## Ge2 S1 Se1 (P21/m, monoclinic), nanosheet, 2 layers
rev-vdW-DF2 results
E_vac − E_CBM: 3.74 eV